Simulation summary

GaBP₂ (P4̄m2) was studied in PBEsol on HSE06 bands+SOC (remark: doubtful), where its electron mobility at 300 K (in the basal plane) equals 889.4 cm²/(V s), its electron mobility at 300 K (in the strained plane, on average) equals 889.4 cm²/(V s), its hole mobility at 300 K (along c) equals 731.9 cm²/(V s) and its hole mobility at 300 K (normal to the strained plane) equals 731.9 cm²/(V s).